We ran LAK on ScNiAl2 (No. 63) (r2SCAN structure, axes a < c < b) and found that its average carrier speed at the Fermi level is 5.57 ×10⁵ m/s.
We ran LAK on Zn17La2 (No. 166) (r2SCAN structure) and found that its average carrier speed at the Fermi level is 7.52 ×10⁵ m/s.